{"compound": "hexagonal CuCo(10-10) surface", "space_group": "P6_3/mmc, no. 194", "system": "t_film = 4.3 Å", "method": "PBE", "γ_surf [J m⁻²]": 1.72}
{"compound": "monoclinic ordered Sn0.2Ge0.8", "space_group": "C2/m, no. 12", "method": "r²SCAN", "lattice constant a [Å]": 13.74, "b lattice parameter [Å]": 4.141, "lattice parameter c [Å]": 10.14}